Task: estimate the r2SCAN+rVV10 result for MgGa2SiAs4 (I212121).
Answer: energy of formation -0.40 eV per atom

Task: estimate the r2SCAN result for Sc3O2S2 (P-6m2).
Answer: energy of formation -2.98 eV per atom

Q: What does HSE06 give for KNaCaSiS4 (Cc)?
A: The energy of formation is -1.44 eV per atom.

Task: estimate the r2SCAN result for BeGeS2Cl2 (I41/a).
Answer: energy of formation -0.99 eV per atom